Simulation summary

Crystal  Space group  System  Functional  Remark  Result
K₃RbCdP₂  R3m, No. 160  -  PBEsol  doubtful  average high-frequency dielectric constant 4.971; directionally averaged long-wavelength refractive index 2.230
AgCrTiS₄  I2₁2₁2₁, No. 24  sulfur-site arsenic (As_S) (next to 1 Ag, 2 Cr and 1 Ti), site fraction 1/16  LDA  -  total magnetization of the cell 10.97 μ_B; largest local magnetic moment (spin contribution) 2.997 μ_B
BaV₂O₆  C2/m, No. 12  -  DD-r2SCANH  -  theoretical largest gap near EF 5.892 eV; theoretical occupied-unoccupied gap 5.892 eV
ScNiGa₂  Cmcm, No. 63  -  r2SCAN  -  bulk modulus 119 GPa
HfCoNi₄  F4̄3m, No. 216  nickel-site copper (Cu_Ni), site fraction 1/16  PBEsol  -  substitution energy 0.28 eV
Cr3Si-type Nb₃Rh  -  -  r2SCAN  -  density of states within about 0.4 eV of the Fermi energy 0.821 states/eV per atom
monoclinic Ga₂Se₃  -  gallium-site nickel (Ni_Ga) (site 2 of 2), site fraction 1/12  r2SCAN  -  substitution energy 1.83 eV
MgYHgTl  F4̄3m, No. 216  (110) facet, 7.6 Å thick film  r2SCAN  doubtful: it includes the strain energy of another functional's geometry  γ_surf 0.75 J/m^2
GaMoO₄F  P4/nmm, No. 129  -  PBEsol  -  bulk modulus 102 GPa
TaRh₂  Cmmm, No. 65  (100) facet, 3.9 Å thick film  PBEsol  -  γ_surf 2.86 J/m^2
B2NP  Pmc21  -  r2SCAN  -  average volume per atom 8.7 Å³/atom
Rb₂TiCl₄Br₂  I4/mmm, No. 139  (100) facet, 14.3 Å thick film  LDA  doubtful: it includes the strain energy of another functional's geometry  γ_surf 0.16 J/m^2